First-principles data

Q: What does r2SCAN+rVV10 give for LiBaAgSe2 (P3m1, trigonal)?
A: The calculated band gap is 1.73 eV.

Task: estimate the PBEsol result for ScRh2In (P4/mmm).
Answer: ρ(300 K) for 8 nm × 8 nm wire 23.2 μΩ-cm